Simulation summary

tetragonal Ag2InGaS4 (I-4) / MPB, on r2SCAN with the gap of HSE06 / minimum waveguide pitch (two guides, λ = 1550 nm): 1654 nm